Calculated properties

Formula & Space group & Case & Theory & Vacuum work function [eV] \\
\hline
(110) tetragonal Nb$_2$RuTa$_2$ surface & I4/mmm, tetragonal & 9.0 Å film & HSE06 & 4.6 \\